First-principles data

compound	space group	theory	result
Ga₂La₄O	I4/mmm	SevenNet-0 (machine-learned potential)	elastic modulus C44 4.30 GPa; Poisson's ratio from the Hill-averaged bulk and shear moduli 0.408; longitudinal sound speed in the polycrystalline material 3.599 km/s; polycrystalline transverse sound velocity 1.420 km/s; Debye temperature from elastic wave velocities 158.0 K
AsO₂SbY₂Zn₂	P4mm	HSE06	calculated lowest direct band-gap energy E_dir 1.306 eV